Relaxed structures from a DFT study of Rh on Ga's site in Ga7AlAs8 (F-43m)

They can include metastable forms and reference structures, such as a clean host or a free molecule. Learned potentials proposed many of the starting structures, and made any amorphous part.

A periodic cell (Al8As64Ga55Rh, charge +2), relaxed in r2SCAN:
128
Lattice="-11.3396 0 11.3396 0 11.3396 11.3396 -11.3396 11.3396 0" pbc="T T T"
As -1.372 1.382 1.373
As -4.252 4.256 1.43
As -7.091 7.096 1.425
As -9.957 9.968 1.377
As -4.248 1.433 4.249
As -9.91 7.095 4.245
As -7.087 9.912 4.248
As -7.085 4.262 4.252
As -1.429 4.255 4.252
As -4.255 7.091 4.254
As -12.754 9.929 4.26
As -9.923 12.759 4.263
Al -5.668 5.673 5.669
Ga -8.509 8.513 5.679
Al -11.337 11.343 5.68
Ga -14.168 14.172 5.684
As -7.089 1.431 7.091
As -9.905 4.254 7.086
As -4.251 4.261 7.086
As -12.752 7.092 7.087
As -7.082 7.09 7.082
As -1.425 7.095 7.092
As -15.585 9.926 7.086
As -9.923 9.929 7.091
As -4.249 9.912 7.087
As -12.75 12.757 7.089
As -7.086 12.76 7.087
As -9.919 15.592 7.085
Ga -8.506 5.685 8.508
Ga -11.336 8.511 8.507
Ga -5.679 8.512 8.51
Ga -14.168 11.343 8.506
Ga -8.505 11.343 8.506
Ga -16.993 14.171 8.509
Ga -11.335 14.174 8.505
Ga -14.165 17.001 8.512
As -12.752 4.265 9.922
As -7.085 4.252 9.908
As -15.584 7.091 9.919
As -9.923 7.093 9.925
As -4.244 7.095 9.911
As -18.41 9.927 9.917
As -12.753 9.927 9.922
As -7.09 9.928 9.924
As -15.585 12.756 9.924
As -9.92 12.76 9.921
As -4.263 12.759 9.924
As -12.75 15.589 9.923
As -7.085 15.592 9.919
As -9.919 18.415 9.919
As -9.965 1.381 9.964
As -1.376 9.968 9.958
Al -11.337 5.683 11.338
Ga -14.167 8.51 11.338
Ga -8.505 8.51 11.337
Al -16.993 11.342 11.337
Ga -11.336 11.344 11.337
Al -5.68 11.342 11.338
Ga -14.168 14.174 11.338
Ga -8.504 14.174 11.337
Al -11.336 16.999 11.337
Rh -11.338 22.674 11.34
Ga -19.828 14.187 11.374
Ga -17.006 17.013 11.353
Ga -14.181 19.836 11.379
As -9.921 4.264 12.753
As -12.751 7.093 12.752
As -7.086 7.091 12.754
As -15.583 9.928 12.752
As -9.921 9.926 12.754
As -4.259 9.928 12.755
As -18.408 12.761 12.752
As -12.753 12.759 12.754
As -7.088 12.757 12.752
As -15.587 15.593 12.754
As -9.923 15.589 12.751
As -12.754 18.416 12.754
Ga -14.168 5.687 14.169
Ga -16.995 8.514 14.165
Ga -11.337 8.51 14.169
Ga -14.168 11.343 14.169
Ga -8.505 11.343 14.169
Ga -19.827 11.384 14.184
Ga -22.641 14.19 14.186
Ga -17.001 14.186 14.183
Ga -11.337 14.174 14.169
Ga -5.683 14.172 14.169
Ga -19.832 17.014 14.18
Ga -14.181 17.005 14.183
Ga -8.511 17.002 14.165
Ga -17.011 19.837 14.181
Ga -11.378 19.836 14.182
Ga -14.182 22.646 14.183
As -9.918 7.092 15.586
As -12.751 9.928 15.585
As -7.085 9.926 15.588
As -15.586 12.76 15.588
As -9.923 12.756 15.586
As -18.421 15.597 15.592
As -12.753 15.592 15.589
As -15.591 18.428 15.592
Ga -14.165 8.513 16.996
Al -11.337 11.341 16.995
Ga -17.006 11.359 17.007
Ga -19.831 14.185 17.01
Ga -14.18 14.185 17.004
Ga -8.506 14.171 16.994
Ga -22.659 17.015 17.008
Al -17.004 17.01 17.006
Ga -11.352 17.013 17.007
Ga -19.83 19.835 17.001
Ga -14.179 19.837 17.011
Ga -17.007 22.665 17.008
As -9.917 9.927 18.413
As -12.75 12.759 18.411
As -15.59 15.597 18.423
As -18.419 18.425 18.42
Ga -14.185 11.382 19.829
Ga -17.009 14.185 19.832
Ga -11.373 14.189 19.829
Ga -19.829 17.004 19.83
Ga -14.178 17.014 19.833
Ga -22.632 19.836 19.832
Ga -16.998 19.834 19.83
Ga -19.832 22.644 19.834
Ga -14.185 14.19 22.642
Ga -19.83 19.837 22.632
Ga -17.007 17.015 22.659

A periodic cell (Al8As64Ga55Rh, charge -2, atomic moments summing to 1.5 μB), relaxed in r2SCAN:
128
Lattice="-11.3396 0 11.3396 0 11.3396 11.3396 -11.3396 11.3396 0" pbc="T T T"
Ga -2.798 2.786 0.037
Ga -5.661 5.66 0.016
Ga -8.514 8.538 0.056
As -1.334 1.323 1.315
As -4.243 4.239 1.413
As -7.075 7.076 1.418
As -9.859 9.959 1.485
Ga -2.792 0.041 2.791
Ga -5.663 2.838 2.839
Ga -0.043 2.776 2.786
Ga -8.498 5.675 2.843
Ga -2.837 5.657 2.837
Ga -11.285 8.538 2.83
Ga -5.667 8.495 2.841
Ga -8.465 11.314 2.878
As -4.246 1.41 4.246
As -1.41 4.236 4.24
As -12.753 9.93 4.241
As -9.921 12.757 4.246
As -7.086 4.249 4.255
As -9.923 7.075 4.268
As -4.249 7.075 4.252
As -7.055 9.908 4.288
Ga -5.67 0.011 5.669
Ga -8.501 2.838 5.678
Ga -2.839 2.838 5.663
Ga -11.325 5.659 5.681
Al -5.669 5.665 5.671
Ga -0.015 5.663 5.662
Ga -14.164 8.517 5.659
Ga -8.5 8.494 5.675
Ga -2.838 8.496 5.668
Al -11.338 11.343 5.656
Ga -5.667 11.335 5.673
Ga -8.518 14.175 5.665
As -7.094 1.409 7.094
As -9.927 4.24 7.097
As -4.253 4.251 7.088
As -12.76 7.082 7.084
As -7.087 7.075 7.091
As -1.413 7.086 7.083
As -15.596 9.921 7.088
As -9.926 9.924 7.083
As -4.28 9.907 7.061
As -12.754 12.759 7.083
As -7.088 12.764 7.085
As -9.922 15.606 7.093
Ga -8.55 0.042 8.547
Ga -11.303 2.786 8.541
Ga -5.679 2.839 8.501
Ga -14.164 5.655 8.517
Ga -8.503 5.657 8.504
Ga -2.84 5.679 8.5
Ga -17.025 8.517 8.519
Ga -11.337 8.498 8.501
Ga -5.673 8.496 8.503
Ga -0.056 8.556 8.527
Ga -14.179 11.347 8.502
Ga -8.503 11.337 8.5
Ga -2.871 11.318 8.468
Ga -11.345 14.184 8.505
Ga -5.669 14.177 8.513
Ga -8.526 17.045 8.525
As -12.756 4.228 9.923
As -7.101 4.238 9.931
As -15.597 7.082 9.921
As -9.928 7.077 9.925
As -4.259 7.085 9.927
As -18.443 9.932 9.929
As -12.761 9.92 9.92
As -7.086 9.926 9.925
As -1.457 10.009 9.889
As -15.599 12.759 9.926
As -9.922 12.761 9.922
As -4.25 12.761 9.915
As -12.754 15.608 9.927
As -7.094 15.607 9.92
As -9.936 18.476 9.935
As -10.026 1.326 10.006
Ga -8.555 2.777 11.298
Al -11.343 5.644 11.337
Ga -5.678 5.663 11.326
Ga -14.18 8.498 11.344
Ga -8.504 8.499 11.333
Ga -2.815 8.553 11.287
Al -17.025 11.343 11.342
Ga -11.341 11.34 11.338
Al -5.656 11.345 11.335
Ga -14.177 14.184 11.335
Ga -8.505 14.185 11.345
Al -11.34 17.044 11.34
Rh -11.317 22.501 11.361
As -12.744 18.475 12.746
As -9.93 4.226 12.751
As -12.755 7.076 12.752
As -7.088 7.083 12.757
As -15.598 9.924 12.754
As -9.922 9.921 12.757
As -4.241 9.932 12.752
As -18.437 12.756 12.759
As -12.759 12.761 12.757
As -7.083 12.759 12.752
As -15.589 15.605 12.759
As -9.927 15.609 12.754
Ga -8.521 5.653 14.159
Ga -11.346 8.499 14.175
Ga -5.659 8.517 14.161
Ga -14.18 11.337 14.176
Ga -8.503 11.348 14.176
Ga -17.019 14.174 14.162
Ga -11.336 14.185 14.175
Ga -14.157 17.044 14.153
As -9.923 7.083 15.592
As -12.756 9.925 15.594
As -7.088 9.922 15.592
As -15.596 12.764 15.591
As -9.927 12.76 15.596
As -18.429 15.597 15.592
As -12.76 15.607 15.586
As -15.593 18.433 15.591
Ga -8.52 8.517 17.02
Al -11.345 11.344 17.021
Ga -14.167 14.176 17.01
Al -17.012 17.014 17.008
As -9.929 9.932 18.438
As -12.764 12.76 18.428
As -15.595 15.598 18.424
As -18.429 18.433 18.426

A periodic cell (Al8As64Ga55Rh, charge -1, atomic moments summing to 0.7 μB), relaxed in r2SCAN with forces of up to 0.10 eV/Å left:
128
Lattice="-11.3396 0 11.3396 0 11.3396 11.3396 -11.3396 11.3396 0" pbc="T T T"
Ga -5.663 5.664 0.008
Ga -8.538 8.509 0.03
As -1.332 1.383 1.369
As -4.235 4.246 1.412
As -7.083 7.081 1.421
As -9.985 9.892 1.437
Ga -2.782 0.021 2.803
Ga -5.652 2.829 2.831
Ga -0.01 2.83 2.823
Ga -8.493 5.661 2.842
Ga -5.671 8.499 2.841
Ga -8.541 11.312 2.824
Ga -11.329 8.471 2.863
As -4.233 1.409 4.242
As -7.07 4.245 4.251
As -1.413 4.255 4.253
As -9.91 7.066 4.276
As -4.25 7.085 4.254
As -12.753 9.916 4.254
As -7.086 9.923 4.256
As -9.926 12.758 4.253
Ga -5.666 0.01 5.666
Ga -8.497 2.836 5.667
Ga -2.833 2.834 5.666
Ga -11.341 5.669 5.672
Al -5.663 5.666 5.67
Ga 0 5.671 5.67
Ga -14.181 8.514 5.668
Ga -8.493 8.499 5.677
Ga -2.834 8.502 5.671
Al -11.337 11.336 5.664
Ga -5.664 11.334 5.676
Ga -8.506 14.171 5.665
As -7.092 1.414 7.09
As -4.252 4.248 7.087
As -9.912 4.272 7.071
As -12.762 7.092 7.086
As -7.07 7.089 7.091
As -1.416 7.084 7.085
As -15.604 9.924 7.095
As -9.918 9.923 7.085
As -4.235 9.929 7.097
As -12.754 12.751 7.085
As -7.079 12.761 7.089
As -9.92 15.592 7.088
Ga -8.555 0.036 8.526
Ga -5.677 2.837 8.504
Ga -11.33 2.866 8.48
Ga -14.183 5.679 8.509
Ga -8.497 5.678 8.502
Ga -2.837 5.669 8.503
Ga -17.042 8.524 8.519
Ga -11.337 8.507 8.502
Ga -5.655 8.506 8.507
Ga -0.016 8.514 8.517
Ga -14.182 11.346 8.506
Ga -8.497 11.337 8.503
Ga -11.344 14.175 8.503
Ga -8.508 17.014 8.513
As -10.005 1.437 9.919
As -12.756 4.265 9.914
As -7.091 4.257 9.923
As -15.607 7.099 9.923
As -9.921 7.091 9.922
As -4.238 7.095 9.928
As -18.47 9.934 9.934
As -12.76 9.925 9.922
As -7.073 9.928 9.923
As -15.607 12.753 9.93
As -9.919 12.758 9.921
As -4.223 12.756 9.925
As -12.758 15.593 9.927
As -7.079 15.59 9.922
As -9.928 18.425 9.925
As -1.332 9.964 9.971
Ga -8.546 2.827 11.31
Al -11.34 5.672 11.335
Ga -5.666 5.674 11.332
Ga -14.184 8.511 11.344
Ga -8.498 8.51 11.333
Al -17.038 11.34 11.341
Ga -11.341 11.343 11.339
Al -5.643 11.341 11.336
Ga -14.184 14.176 11.337
Ga -8.498 14.174 11.343
Al -11.339 17.011 11.344
Ga -14.126 19.868 11.32
Ga -14.128 2.817 11.352
Rh -22.608 11.329 11.353
As -4.222 9.929 12.748
As -18.467 12.749 12.746
As -7.073 12.753 12.749
As -9.926 4.26 12.754
As -12.757 7.091 12.751
As -7.079 7.095 12.755
As -15.608 9.929 12.756
As -9.921 9.925 12.756
As -12.762 12.759 12.759
As -15.607 15.588 12.76
As -9.919 15.593 12.759
As -12.755 18.42 12.763
Ga -14.171 5.67 14.174
Ga -8.508 5.675 14.166
Ga -11.346 8.51 14.175
Ga -5.652 8.521 14.162
Ga -14.185 11.34 14.175
Ga -8.5 11.348 14.172
Ga -17.042 14.163 14.16
Ga -11.339 14.178 14.177
Ga -14.18 17.01 14.169
As -9.923 7.094 15.592
As -12.761 9.929 15.594
As -7.082 9.927 15.588
As -15.607 12.763 15.587
As -9.923 12.758 15.593
As -18.432 15.6 15.591
As -12.764 15.594 15.594
As -15.596 18.429 15.592
Ga -8.511 8.519 17.014
Al -11.343 11.345 17.014
Ga -14.183 14.173 17.01
Al -17.016 17.017 17.008
As -9.931 9.928 18.431
As -12.755 12.768 18.423
As -15.598 15.602 18.424
As -18.434 18.432 18.427
Ga -14.124 11.325 19.87
Ga -16.991 14.169 19.853

A periodic cell (Al8As64Ga55Rh, charge +1, atomic moments summing to 0.7 μB), relaxed in r2SCAN:
128
Lattice="-11.3396 0 11.3396 0 11.3396 11.3396 -11.3396 11.3396 0" pbc="T T T"
As -1.371 1.368 1.367
As -4.241 4.246 1.416
As -7.086 7.095 1.419
As -9.954 9.96 1.392
Ga -8.501 5.668 2.832
As -4.243 1.42 4.244
As -1.416 4.245 4.241
As -7.082 4.253 4.252
As -9.914 7.092 4.25
As -4.25 7.085 4.253
As -12.75 9.926 4.261
As -7.085 9.918 4.251
As -9.92 12.757 4.262
Al -5.666 5.669 5.667
Ga -14.177 8.503 5.671
Ga -8.502 8.506 5.677
Al -11.335 11.342 5.679
Ga -14.169 14.173 5.671
As -7.087 1.421 7.087
As -9.916 4.251 7.088
As -4.25 4.254 7.083
As -12.752 7.091 7.088
As -7.081 7.084 7.084
As -1.418 7.097 7.089
As -15.585 9.927 7.091
As -9.919 9.923 7.087
As -4.247 9.919 7.088
As -12.752 12.76 7.087
As -7.088 12.757 7.088
As -9.922 15.595 7.087
Ga -8.505 5.675 8.506
Ga -11.333 8.508 8.506
Ga -5.674 8.508 8.505
Ga -14.167 11.347 8.508
Ga -8.506 11.34 8.506
Ga -17.003 14.173 8.505
Ga -11.341 14.178 8.507
Ga -14.17 17.01 8.503
As -12.756 4.261 9.916
As -7.087 4.252 9.916
As -15.589 7.092 9.924
As -9.923 7.086 9.922
As -4.247 7.094 9.916
As -18.417 9.929 9.923
As -12.753 9.924 9.922
As -7.086 9.925 9.92
As -15.589 12.76 9.923
As -9.921 12.761 9.922
As -4.264 12.76 9.918
As -12.753 15.601 9.922
As -7.088 15.596 9.922
As -9.921 18.428 9.921
As -9.96 1.389 9.958
As -1.391 9.966 9.958
Al -11.337 5.672 11.335
Ga -14.169 8.508 11.342
Ga -8.507 8.509 11.332
Al -16.999 11.343 11.338
Ga -11.337 11.343 11.337
Al -5.677 11.344 11.335
Ga -14.168 14.178 11.334
Ga -8.507 14.179 11.34
Ga -17.007 17.012 11.347
Al -11.336 17.013 11.337
Ga -19.841 14.176 11.359
Ga -14.175 19.849 11.36
As -9.918 4.261 12.754
As -12.752 7.084 12.751
As -7.089 7.092 12.751
As -15.589 9.925 12.754
As -9.922 9.924 12.753
As -4.262 9.927 12.752
As -18.415 12.758 12.753
As -12.754 12.761 12.754
As -7.086 12.761 12.752
As -15.588 15.594 12.753
As -9.92 15.601 12.754
As -12.753 18.425 12.755
Ga -14.168 5.674 14.169
Ga -16.999 8.507 14.171
Ga -11.342 8.508 14.167
Ga -14.17 11.339 14.168
Ga -8.507 11.347 14.166
Ga -19.837 11.364 14.178
Ga -22.651 14.168 14.166
Ga -17.005 14.184 14.177
Ga -11.334 14.179 14.167
Ga -5.669 14.173 14.169
Ga -19.837 17.015 14.178
Ga -14.178 17.014 14.176
Ga -17.011 19.842 14.177
Ga -11.356 19.847 14.177
Ga -14.169 22.653 14.169
As -9.925 7.092 15.587
As -12.754 9.926 15.587
As -7.09 9.928 15.584
As -15.588 12.758 15.585
As -9.923 12.761 15.587
As -18.424 15.597 15.592
As -12.754 15.595 15.586
As -15.592 18.43 15.593
Ga -14.169 8.509 17
Ga -8.499 8.503 17.004
Al -11.339 11.344 16.997
Ga -17.005 11.355 17.008
Ga -19.837 14.184 17.012
Ga -14.181 14.185 17
Ga -8.505 14.173 17.003
Ga -22.669 17.011 17.006
Al -17.009 17.014 17.007
Ga -11.347 17.011 17.007
Ga -17.005 22.669 17.006
As -9.923 9.93 18.414
As -12.755 12.762 18.41
As -15.593 15.599 18.421
As -18.423 18.431 18.422
Ga -14.175 11.369 19.838
Ga -17.014 14.186 19.834
Ga -11.361 14.176 19.839
Ga -19.838 17.014 19.837
Ga -14.18 17.016 19.836
Ga -17.006 19.844 19.839
Ga -22.656 19.856 19.845
Ga -19.845 22.661 19.843
Ga -14.168 14.169 22.65
Ga -17.005 17.01 22.669
Ga -19.843 19.852 22.66
Rh -22.667 22.672 22.671

A periodic cell (Al4As32Ga27Rh, charge +2), relaxed in HSE06:
64
Lattice="0 11.3396 0 -11.3396 0 0 0 0 11.3396" pbc="T T T"
Ga -8.517 2.823 0.046
Al -0.01 5.67 0.005
Ga -2.833 8.506 0.023
Al -5.67 11.331 0.005
Rh -0.047 11.293 0.035
As -7.071 1.418 1.414
As -1.369 1.41 1.368
As -9.922 4.27 1.414
As -4.246 4.251 1.421
As -7.089 7.093 1.42
As -1.415 7.088 1.412
As -4.253 9.924 1.412
As -9.93 9.971 1.368
Ga -8.486 0.058 2.846
Ga -5.665 2.841 2.838
Ga -11.281 2.854 2.846
Ga -8.498 5.675 2.838
Ga -2.839 5.683 2.834
Ga -5.657 8.501 2.834
Ga -0.027 8.509 2.828
Ga -2.832 11.313 2.827
As -4.242 1.413 4.238
As -7.087 4.252 4.25
As -1.426 4.252 4.243
As -9.927 7.097 4.237
As -7.088 9.914 4.243
As -1.416 9.925 4.249
As -9.929 1.411 4.27
As -4.264 7.076 4.258
Ga -5.681 0.024 5.677
Ga -8.5 2.84 5.672
Ga -2.843 2.841 5.662
Ga -11.316 5.659 5.677
Al -5.676 5.663 5.672
Ga -8.499 8.496 5.661
Ga -2.839 8.501 5.651
Al -0.009 11.33 5.667
As -7.116 1.418 7.112
As -1.418 1.419 7.067
As -9.921 4.223 7.112
As -4.255 4.253 7.083
As -7.087 7.085 7.083
As -1.427 7.092 7.083
As -9.921 9.921 7.067
As -4.248 9.914 7.083
Ga -2.85 0.057 8.482
Ga -5.677 2.84 8.496
Ga -0.047 2.82 8.515
Ga -8.5 5.664 8.496
Ga -2.842 5.674 8.495
Ga -11.283 8.49 8.482
Ga -5.666 8.498 8.495
Ga -8.519 11.293 8.515
As -4.274 1.411 9.924
As -7.116 4.225 9.918
As -1.417 4.268 9.917
As -9.928 7.066 9.925
As -4.243 7.096 9.921
As -7.071 9.923 9.916
As -1.378 9.962 9.922
As -10.02 1.32 10.021
Ga -2.848 2.851 11.278
Ga -5.68 5.659 11.313
Ga -8.488 8.493 11.278

A periodic cell (Al4As32Ga27Rh, charge +1, net moment 1 μB), relaxed in HSE06:
64
Lattice="0 11.3396 0 -11.3396 0 0 0 0 11.3396" pbc="T T T"
Al -0.012 5.661 0.007
Ga -2.848 8.492 0.025
Al -5.679 11.328 0.007
As -1.39 1.331 1.389
As -7.087 1.423 1.404
As -4.238 4.236 1.411
As -9.917 4.253 1.404
As -7.104 7.102 1.411
As -1.423 7.075 1.419
As -10.009 9.95 1.389
As -4.265 9.917 1.419
Ga -8.521 0.044 2.817
Ga -11.296 2.819 2.817
Ga -5.669 2.833 2.83
Ga -8.507 5.671 2.83
Ga -2.841 5.668 2.836
Ga -5.671 8.499 2.836
Ga -0.029 8.492 2.844
Ga -2.848 11.311 2.844
As -4.25 1.417 4.245
As -1.416 4.236 4.234
As -7.087 4.253 4.243
As -9.923 7.09 4.245
As -7.103 9.924 4.234
As -9.93 1.41 4.271
As -4.265 7.075 4.26
As -1.423 9.917 4.261
Ga -5.671 0.015 5.667
Ga -8.499 2.841 5.668
Ga -2.835 2.834 5.665
Ga -11.324 5.669 5.667
Al -5.678 5.661 5.674
Ga -8.506 8.505 5.666
Ga -2.841 8.499 5.666
Al -0.012 11.328 5.675
As -7.088 1.42 7.084
As -1.409 1.424 7.082
As -9.92 4.252 7.084
As -4.249 4.253 7.083
As -7.087 7.091 7.083
As -1.416 7.101 7.098
As -9.916 9.931 7.082
As -4.239 9.924 7.098
Ga -8.506 0.007 8.501
Ga -2.821 0.043 8.517
Ga -11.333 2.834 8.501
Ga -5.672 2.841 8.495
Ga -8.498 5.668 8.495
Ga -2.834 5.67 8.502
Ga -11.297 8.519 8.517
Ga -5.67 8.505 8.502
As -9.953 1.387 9.948
As -4.275 1.41 9.926
As -7.089 4.251 9.916
As -1.408 4.252 9.912
As -9.93 7.064 9.926
As -4.25 7.09 9.918
As -7.088 9.931 9.912
As -1.393 9.947 10.001
Ga -8.506 2.834 11.329
Ga -2.819 2.817 11.293
Ga -5.671 5.669 11.321
Ga -8.523 8.52 11.293
Rh -0.004 11.336 11.336

A periodic cell (Al4As32Ga27Rh), relaxed in HSE06 with forces of up to 0.10 eV/Å left:
64
Lattice="0 11.3396 0 -11.3396 0 0 0 0 11.3396" pbc="T T T"
Al -0.017 5.654 0.012
Ga -2.851 8.489 0.025
Al -5.685 11.323 0.012
As -1.378 1.239 1.379
As -7.103 1.42 1.4
As -9.919 4.238 1.4
As -4.236 4.221 1.402
As -7.119 7.104 1.403
As -1.435 7.064 1.429
As -4.274 9.906 1.43
As -10.104 9.954 1.385
Ga -8.562 0.018 2.788
Ga -11.32 2.779 2.789
Ga -5.676 2.825 2.825
Ga -2.846 5.648 2.84
Ga -8.514 5.664 2.825
Ga -5.691 8.495 2.84
Ga -0.032 8.48 2.856
Ga -2.854 11.309 2.851
As -4.252 1.419 4.247
As -1.408 4.222 4.232
As -7.086 4.253 4.241
As -7.118 9.933 4.231
As -9.936 1.403 4.268
As -9.919 7.087 4.25
As -4.264 7.077 4.258
As -1.434 9.905 4.272
Ga -5.662 0.011 5.658
Ga -8.5 2.839 5.658
Ga -2.831 2.826 5.67
Ga -11.329 5.678 5.658
Al -5.676 5.663 5.672
Ga -8.512 8.51 5.672
Ga -2.846 8.495 5.686
Al -0.017 11.324 5.681
As -7.065 1.428 7.06
As -1.406 1.422 7.096
As -9.911 4.277 7.058
As -4.246 4.254 7.083
As -7.085 7.093 7.083
As -1.407 7.105 7.113
As -9.92 9.934 7.096
As -4.236 9.932 7.115
Ga -8.486 0.038 8.479
Ga -5.663 2.839 8.496
Ga -11.303 2.859 8.476
Ga -8.5 5.677 8.497
Ga -2.83 5.665 8.51
Ga -5.676 8.511 8.511
Ga -2.792 0.02 8.558
Ga -11.319 8.547 8.557
As -4.273 1.404 9.933
As -9.878 1.468 9.861
As -1.406 4.237 9.915
As -7.065 4.274 9.908
As -9.936 7.067 9.933
As -4.25 7.09 9.917
As -7.104 9.935 9.916
As -1.376 9.963 10.092
Rh -11.267 0.066 11.273
Ga -2.79 2.776 11.318
Ga -8.488 2.852 11.295
Ga -5.662 5.679 11.325
Ga -8.565 8.549 11.319

A periodic cell (Al4As32Ga27Rh, charge -1, net moment 1 μB), relaxed in HSE06:
64
Lattice="0 11.3396 0 -11.3396 0 0 0 0 11.3396" pbc="T T T"
Ga -2.83 2.817 0.017
Al -0.014 5.654 0.006
Ga -8.525 8.506 0.013
Ga -2.848 8.491 0.018
Al -5.685 11.326 0.006
As -1.425 1.307 1.335
As -10.038 9.906 1.332
As -7.106 1.415 1.404
As -9.926 4.234 1.406
As -4.261 4.252 1.416
As -7.088 7.082 1.418
As -1.427 7.068 1.428
As -4.267 9.916 1.428
Ga -2.841 0.017 2.822
Ga -5.681 2.825 2.829
Ga -0.028 2.776 2.771
Ga -8.516 5.661 2.828
Ga -2.843 5.66 2.844
Ga -11.328 8.494 2.823
Ga -5.678 8.501 2.843
Ga -8.57 11.316 2.766
As -9.949 1.392 4.234
As -7.093 4.248 4.248
As -1.411 4.231 4.241
As -7.112 9.931 4.237
As -1.417 9.922 4.234
As -4.259 1.418 4.255
As -9.921 7.083 4.257
As -4.255 7.086 4.271
Ga -8.519 2.82 5.647
Ga -5.663 0.007 5.663
Ga -2.831 2.824 5.675
Ga -11.333 5.677 5.663
Al -5.676 5.663 5.673
Ga -8.514 8.511 5.675
Ga -2.823 8.518 5.672
Al -0.015 11.325 5.676
As -7.079 1.418 7.06
As -1.405 1.419 7.105
As -9.92 4.263 7.06
As -4.248 4.254 7.087
As -7.085 7.091 7.085
As -1.403 7.113 7.107
As -9.922 9.934 7.103
As -4.227 9.938 7.11
Ga -8.497 0.042 8.504
Ga -11.298 2.847 8.504
Ga -5.67 2.829 8.494
Ga -8.507 5.668 8.494
Ga -2.825 5.672 8.507
Ga -5.67 8.516 8.508
Ga -2.785 0.008 8.578
Ga -11.332 8.549 8.573
As -4.27 1.416 9.936
As -9.884 1.459 9.886
As -1.42 4.239 9.921
As -7.064 4.272 9.906
As -9.924 7.065 9.933
As -4.253 7.087 9.915
As -7.102 9.921 9.922
As -1.376 9.954 10.087
Rh -11.28 0.053 11.278
Ga -8.491 2.85 11.294
Ga -5.663 5.678 11.33

A periodic cell (Al4As32Ga27Rh, charge -2, net moment 2 μB), relaxed in HSE06:
64
Lattice="0 11.3396 0 -11.3396 0 0 0 0 11.3396" pbc="T T T"
Ga -2.805 2.788 0.043
Al -0.012 5.657 0.009
Ga -8.553 8.534 0.042
Al -5.683 11.328 0.008
As -1.378 1.321 1.373
As -7.11 1.409 1.414
As -9.931 4.229 1.414
As -4.256 4.252 1.411
As -7.087 7.084 1.411
As -1.419 7.096 1.414
As -4.244 9.922 1.414
As -10.019 9.961 1.373
Ga -2.821 0.035 2.818
Ga -5.678 2.824 2.825
Ga -0.047 2.786 2.8
Ga -8.517 5.662 2.824
Ga -2.829 5.67 2.826
Ga -11.305 8.517 2.817
Ga -5.67 8.511 2.826
Ga -8.553 11.293 2.8
As -9.938 1.402 4.247
As -7.093 4.248 4.247
As -1.419 9.919 4.24
As -4.261 1.416 4.255
As -1.414 4.251 4.252
As -9.923 7.08 4.256
As -4.261 7.079 4.253
As -7.089 9.927 4.252
Ga -5.666 0.009 5.664
Ga -8.516 2.824 5.66
Ga -2.829 2.823 5.672
Ga -11.331 5.673 5.663
Al -5.677 5.662 5.673
Ga -8.516 8.511 5.673
Ga -2.832 8.508 5.664
Al -0.013 11.328 5.676
As -7.076 1.418 7.071
As -1.418 1.409 7.104
As -4.251 4.246 7.088
As -9.921 4.265 7.071
As -7.093 7.087 7.087
As -1.414 7.086 7.085
As -9.932 9.923 7.103
As -4.254 9.924 7.085
Ga -8.507 0.04 8.503
Ga -11.299 2.833 8.503
Ga -5.665 2.822 8.512
Ga -8.517 5.675 8.513
Ga -2.83 5.663 8.511
Ga -5.678 8.51 8.512
Ga -0.045 8.536 8.549
Ga -2.805 11.295 8.549
As -4.251 1.401 9.936
As -9.884 1.456 9.877
As -1.419 4.231 9.927
As -7.075 4.263 9.916
As -9.94 7.088 9.935
As -4.259 7.081 9.92
As -7.109 9.92 9.927
As -1.375 9.965 10.014
Rh -11.27 0.069 11.269
Ga -8.508 2.832 11.293
Ga -5.668 5.673 11.326
Ga -2.82 8.52 11.3

A periodic cell (Al4As32Ga27Rh, charge -4), relaxed in HSE06:
64
Lattice="0 11.3396 0 -11.3396 0 0 0 0 11.3396" pbc="T T T"
Al -0.009 5.66 0.004
Al -5.681 11.331 0.004
Rh -0.012 11.327 0.01
Ga -2.811 2.805 0.079
Ga -8.534 8.529 0.08
As -1.345 1.369 1.342
As -9.97 9.995 1.343
As -7.116 1.412 1.413
As -9.928 4.224 1.413
As -4.265 4.283 1.419
As -7.056 7.074 1.419
As -1.401 7.133 1.394
As -4.207 9.939 1.394
Ga -2.782 0.09 2.776
Ga -5.679 2.829 2.823
Ga -0.081 2.806 2.806
Ga -8.511 5.661 2.823
Ga -2.816 5.703 2.812
Ga -5.638 8.524 2.812
Ga -11.25 8.558 2.776
Ga -8.533 11.257 2.807
As -9.942 1.397 4.227
As -1.401 9.939 4.202
As -4.258 1.429 4.255
As -7.102 4.238 4.259
As -1.423 4.284 4.261
As -9.913 7.081 4.256
As -4.256 7.084 4.251
As -7.055 9.918 4.262
Ga -2.817 8.522 5.633
Ga -5.669 0.028 5.666
Ga -8.532 2.807 5.67
Ga -2.826 2.83 5.676
Ga -11.313 5.67 5.666
Al -5.68 5.661 5.673
Ga -8.511 8.514 5.675
Al -0.009 11.33 5.675
As -7.094 1.407 7.089
As -1.417 1.409 7.111
As -9.932 4.247 7.089
As -4.265 4.239 7.096
As -7.102 7.077 7.096
As -1.423 7.075 7.052
As -9.93 9.922 7.112
As -4.265 9.917 7.051
Ga -5.673 2.807 8.527
Ga -8.532 5.667 8.527
Ga -2.827 5.66 8.505
Ga -5.679 8.513 8.505
Ga -0.083 8.529 8.531
Ga -2.811 11.257 8.53
Ga -8.565 0.079 8.561
Ga -11.262 2.776 8.56
As -4.231 1.396 9.939
As -1.419 4.224 9.926
As -7.09 4.25 9.926
As -9.942 7.109 9.939
As -4.261 7.078 9.905
As -7.116 9.921 9.925
As -10.028 1.313 10.026
As -1.345 9.996 9.968
Ga -2.783 8.557 11.241
Ga -8.562 2.778 11.254
Ga -5.669 5.669 11.31
